Simulation summary

r²SCAN run on InN3ScY (space group No. 107) finished: lowest optical phonon at the zone centre (negative if imaginary) = 114.4 cm⁻¹
GGA-PBE run on Zr2TiSiO8 (space group I-4m2) finished: elastic constant C13 = 134.8 GPa, elastic constant C33 = 398.9 GPa, elastic constant C44 = 53.16 GPa
HSE06@PBE run on Hg3Mg3SSe5 (space group No. 8), +1% biaxial strain in the (001) plane finished: calculated band gap = 1.08 eV
GGA-PBEsol run on ordered KCl0.5Br0.5 (space group No. 166), -0.5% biaxial strain in the (0001) plane finished: volume = 32.6 Å³ per atom